First-principles data

compound; space group; system; theory; remark; result
BaScAgSe3; Cmcm, #63; using the BaYAgSe3 cell parameters; DD-RSH-CAM; -; computed bandgap energy 2.36 eV
MgCN2; R-3m; +1.5% biaxial strain in the (0001) plane; LDA; -; "energy difference ΔE with respect to the unstrained lattice 2.135 meV per atom; mean in-plane stress (negative in compression) 2.693 GPa"
Ba2Ga3Si; P6/mmm, #191; biaxial ε∥ = -2%, (11-20) plane; r2SCAN; without LO-TO splitting; highest optical phonon frequency at Γ 331 cm-1
B33 HfNi; -; -; PBEsol; -; "density of states within about 0.2 eV of the Fermi energy 0.633 states/eV per atom; average electron speed at the Fermi level 3.294 10⁵ m/s; GH 34.68 GPa; VRH-averaged elastic modulus E 97.24 GPa; polycrystalline Poisson's ratio ν (Hill average) 0.402; longitudinal wave velocity of the polycrystalline aggregate 4.095 km/s"
Mg2CoZn3; R-3m, #166; -; HISS; -; "second-order elastic constant C33 193.2 GPa; second-order elastic constant C44 57.97 GPa; polycrystalline Poisson's ratio ν (Hill average) 0.260; longitudinal wave velocity of the polycrystalline aggregate 5.346 km/s; S-wave velocity of the polycrystalline material 3.046 km/s; elastic-constant Debye temperature TD 408.7 K"
InSbS3; Cmc21; +2.4% uniaxial strain along [010], other dimensions held; r2SCAN+D3(BJ); -; "mean nearest-neighbour (NN) spacing 2.584 angstrom; shortest S nearest-neighbour distance 2.547 angstrom; largest S–ligand distance in the first coordination shell 3.028 angstrom"
Cs2TeF4Br2; I4/mmm, #139; -; r2SCAN; doubtful; effective mass of electrons 0.81 m₀
delafossite CuGaO2; -; -; PBEsol+U; -; "direction-averaged optical dielectric constant 5.188; isotropically averaged refractive index n(λ → ∞) 2.278; extraordinary minus ordinary refractive index -0.158"
TiPtS3Se; P3m1, #156; -; r2SCAN+D3(BJ); -; volume per atom 19.5 Å³/atom
scheelite-type NaBiW2O8; I-4, #82; -; HSE06; -; "lattice constant a 5.291 angstrom; c-axis lattice parameter 11.46 angstrom; theoretical density 7.530 g/cm³; mean nearest-neighbour (NN) spacing 1.897 angstrom"
ZnAlInO4; Imma, #74; -; LDA; doubtful: it includes the strain energy of another functional's geometry; ΔH_mix relative to ZnAl2O4 (Fd-3m) and ZnIn2O4 (Fd-3m) 67.89 meV per atom
cubic perovskite CsHgF3; Pm-3m; -3.6% biaxial strain in the (111) plane; r2SCAN; -; "energy difference ΔE with respect to the unstrained lattice 11.13 meV per atom; mean in-plane stress (negative in compression) -2.386 GPa"
ZrVCr4; F-43m, #216; -; HSE03; -; "density of states within about 0.4 eV of the Fermi energy 0.520 states/eV per atom; GH 60.38 GPa; VRH-averaged elastic modulus E 166.6 GPa; max. Γ phonon freq. (computed cell) 405.1 cm-1; ΔH_mix relative to ZrCr2 (Fd-3m) and VCr2 (Fd-3m) 22.89 meV per atom; polycrystalline Poisson's ratio ν (Hill average) 0.379"
Pb2SnI6; C2/m, #12; -; rVV10; -; "directional harmonic mean hole mass ⟨1/mh*⟩⁻¹ 0.728 m₀; GH 6.82 GPa; VRH-averaged elastic modulus E 17.99 GPa; polycrystalline Poisson's ratio ν (Hill average) 0.319"
YHfZn4; P4/mmm, #123; using the YHfCu4 cell parameters; PBEsol; -; "density of states within about 0.2 eV of the Fermi energy 0.759 states/eV per atom; intraband plasma frequency ωp (isotropic average) 4.412 eV; ħω_p,ab 3.949 eV; unscreened plasma frequency along c 5.216 eV; ρ0λ averaged over transport directions 11.08 10⁻¹⁶ Ω m²; bulk resistivity × MFP, basal plane 13.09 10⁻¹⁶ Ω m²"
CoPd5; P-62m; -; PET-OMat-S (machine-learned potential); -; lowest optical-branch frequency at the BZ center (negative for an imaginary mode) 91.84 cm-1
YZn3Cu2; Cmmm, #65; -; WC; -; density of states within about 0.2 eV of the Fermi energy 0.486 states/eV per atom
BSiGeP; Cc; -; HSE06; -; formation energy per atom -0.11 eV atom⁻¹
Hg2SiS4; I-4, #82; -; r2SCAN; -; "direction-averaged optical dielectric constant 6.757; isotropically averaged refractive index n(λ → ∞) 2.599"
ordered Hf0.5Ti1.5P; I4mm, #107; -; PET-OMAD-S (machine-learned potential); -; B0 151 GPa
C4O6; P2_1/c, #14; at 8 GPa; HSE06+D3(BJ); -; computed bandgap energy 5.21 eV
NaLaSn2O6; R3, #146; -; WC; -; formation energy per atom -2.15 eV atom⁻¹
Ti3Mo3Ge2Si; P-62m; -2% uniaxial strain along [0001]; r2SCAN; -; "lattice constant a 7.029 angstrom; c-axis lattice parameter 3.208 angstrom; theoretical density 7.316 g/cm³; mean nearest-neighbour (NN) spacing 2.561 angstrom; shortest Ge nearest-neighbour distance 2.632 angstrom; largest Ge–ligand distance in the first coordination shell 2.719 angstrom"
ordered Ta5Si0.5Ge0.5; C2/m, #12; -; HSE12s; -; density of states within about 0.4 eV of the Fermi energy 0.581 states/eV per atom